{"formula": "Rb3MnRh2Sn5O16", "sg": "P-1, no. 2", "xc": "r2SCAN meta-GGA", "maximum magnetic moment on an individual atom [μ_B]": 3.30, "magnetization [T]": 0.00, "energy advantage of parallel spin alignment over the best alternative arrangement [meV per magnetic atom]": -3}